DFT results

## cubic Sc2O3, P substitutional on O (P(O))
r2SCAN with HSE06 band edges results
remark: this method missed its lab check on levels
zero-phonon energy for hole capture at a centre of charge -1: 3.32 eV
lattice reorganization energy λ (h⁺ capture, initial q = -1): 0.94 eV
average phonon energy for hole capture in charge state -1: 65 meV
lower bound on the Huang–Rhys factor S for hole capture in charge state -1: 14.5
classical barrier ΔE_b for non-radiative hole capture in the -1 charge state: 1.50 eV
emission FWHM at room temperature for hole capture in charge state -1: 0.63 eV

## amorphous InGaZnO4 cooled from the melt at 270 K/ps, O atom (bonded to 2 In, 1 Ga and 1 Zn; 3.42 Å from the defect) at an O vacancy (charge +2; the missing O was bonded to 3 In; nearest metals In at 2.3 Å, In at 2.5 Å, In at 2.7 Å, In at 3.2 Å and Ga at 3.5 Å)
r2SCAN meta-GGA results
remark: such values missed their lab check; a learned potential made the glass
NQCC C_Q for ¹⁷O: -2.18 MHz
asymmetry η_Q of the quadrupole coupling tensor: 0.82

## amorphous InZnO_x (In/Zn = 1/3), O atom (bonded to 2 In and 2 Zn; 3.12 Å from the defect) at an O vacancy holding one H (charge +1; as H on metal; the missing O was bonded to 1 In and 3 Zn; nearest metals In at 1.9 Å, Zn at 2.0 Å, Zn at 2.0 Å, Zn at 2.3 Å and Zn at 3.4 Å)
LAK on r2SCAN geometries results
remark: such values missed their lab check; a learned potential made the glass; includes a lasting rearrangement of the glass; the sign means little, as η is near 1
NQCC C_Q for ¹⁷O: -1.55 MHz

## NO adlayer on Si-terminated Mo5Si3(110), 1.01 nm² of surface per periodic cell
harmonic free energies on RPBE//rev-vdW-DF2 results
remark: not checked against measurements; rough, and ignores reactions
equilibrium surface coverage at 200 °C under 10 Pa of NO: 4.0 per nm²
equilibrium surface coverage at 300 °C under 10 Pa of NO: 4.0 per nm²
equilibrium surface coverage at 400 °C under 10 Pa of NO: 4.0 per nm²

## LaZn5 (P6/mmm), cell and coordinates from the r²SCAN meta-GGA
DFT (PBEsol) results
ρλ along the a axis at constant λ: 19.9 ×10⁻¹⁶ Ω m²
product of bulk resistivity and electron mean free path for current along c, with constant mean free path: 12.8 ×10⁻¹⁶ Ω m²
ρλ (constant λ, from direction-averaged σ): 16.8 ×10⁻¹⁶ Ω m²

## the reaction NH3* + O* → NH2* + OH* on Si-terminated TaSi2(10-12)
optB88-vdW//rev-vdW-DF2 results
remark: not checked against measurements; the surface itself rearranges
energy change of the surface reaction, each species adsorbed on its own: 0.13 eV

## gas-phase reaction [Hf(OMe)4]2 → 2 Hf(OMe)4
a collision-limit estimate on ωB97M-V//PBE0-D3(BJ) results
remark: not checked against measurements
upper bound on log10(k∞/s⁻¹) at 200 °C: 2.2
upper bound on log10(k∞/s⁻¹) at 300 °C: 5.0
upper bound on log10(k∞/s⁻¹) at 400 °C: 6.9

## (110)-oriented silicon with hydrogen surface termination outside the reaction site, band of the antisymmetric stretch of H bonded to two Si (one mode per cell) at the reacting site after the step SiH3* → SiH* + H2(g) (at two bonded surface atoms (Ge-SiH3 and Ge-H)), cell covering 1.3 square nanometres
DFT (PBEsol) results
remark: not checked against measurements; the product may have lower forms; rough, from few k-points
in-plane infrared intensity I_x + I_y per cell: 2400 km/mol

## Ru (P63/mmc), solute Cu on the (0001) surface, unreconstructed, with the A step (close-packed, with a square microfacet), on the vicinal (01-19) surface with terraces 10.5 Å wide on average, between A and B steps in turn, one Cu per 8.1 Å of step, with Cu as an adatom on the terrace, in an fcc hollow
DFT (PBEsol) results
remark: not checked against measurements; on a coarse k-mesh
energy above the most favorable adatom position on the terrace: 0.02 eV

## Zn at the coincidence interface of Cu(111) with two sheets of graphene, one solute atom per 0.66 nm², matched at 12:13 surface cells, rotated by 16.1°, graphene strained by -1.5% and -1.5%
RPBE+D4 results
remark: the same calculation in r2SCAN missed its lab check; an idealized interface, with no sites tried inside the graphene
change in Griffith work of interfacial separation per solute atom (Rice-Wang, negative if embrittling), solute on the copper fracture surface: -0.10 eV

## single Ir adatom at an A-type step on Ir(111) with Mg in every other edge site
transition-state theory on RPBE with r2SCAN+rVV10's prefactor results
remark: the same calculation in r2SCAN+rVV10 missed its lab check on barriers; the adatom is metastable, as it's lower once it enters or rearranges the surface; the added element's arrangement is assumed
terrace hopping rate per path at 25 °C: 2700 s⁻¹
terrace hopping rate per path at 100 °C: 180000 s⁻¹
terrace hopping rate per path at 250 °C: 2e+07 s⁻¹
terrace hopping rate per path at 400 °C: 2.8e+08 s⁻¹

## bare TiN(100), reaction Hf(NMe2)4 → C8H23HfN4* + H* (by C-H scission, with the H going to the surface's N; Hf(NMe2)4 = tetrakis(dimethylamido)hafnium), 1.16 nm² cell
r2SCAN+rVV10 results
remark: crowded by its periodic images
QTAIM charge of the reacting Ti atom at the transition state: 1.82 e
QTAIM charge of the reacting N atom at the transition state: -1.72 e
QTAIM charge of the reacting C atom at the transition state: -0.09 e
QTAIM charge of the reacting H atom at the transition state: 0.36 e

## m-HfO2, N in an interstitial position (N(i)), charge +3, C1 symmetry, local vibrational mode: the highest of 3, mainly a stretch of O-N
RPBE at r2SCAN's lattice results
remark: its lab check passed, but had no case like this
harmonic frequency: 1222 cm⁻¹

## atomic fluorine adsorbed on Al-terminated Al3Ti(110)
optB88-vdW//rev-vdW-DF2 results
remark: the same calculation in rev-vdW-DF2 missed its lab check on binding energies
free energy of adsorption with harmonic vibrational contributions at 200 °C and 10 Pa: -4.39 eV
free energy of adsorption with harmonic vibrational contributions at 300 °C and 10 Pa: -4.18 eV
free energy of adsorption with harmonic vibrational contributions at 400 °C and 10 Pa: -3.97 eV

## MoSi2 (I4/mmm), randomly located oxygen interstitial defects (O_i), 12.2 defects per 100 lattice sites
DFT (PBEsol) results
remark: a cell changed shape, which a film might not allow; not fully relaxed
atomic RMSD from ideal lattice sites: 0.27 Å
largest principal strain against the perfect crystal at equal volume (in any cell, uncertain by up to 2 points): 3.5 %
average interstitial–Si coordination number: 2.2
average interstitial–Mo coordination number: 1.8

## Si3N4 on the polar faces of Al0.25Ga0.75N, N atom (bonded to 3 Si at 1.70 to 2.04 Å; 2.0 Å from the defect's centre; 1.8 Å into the amorphous Si3N4 from the interface at the N face (000-1) of Al0.25Ga0.75N) at a Si dangling bond (backed by three N) (charge -1; 1.0 Å into the amorphous Si3N4 from the interface at the N face (000-1) of Al0.25Ga0.75N) in a stack
HSE06 ΔSCF results
remark: atoms' shifts narrowly missed their lab check; one small model of the interface
XPS binding-energy shift of N 1s from the same atom's defect-free value: -1.31 eV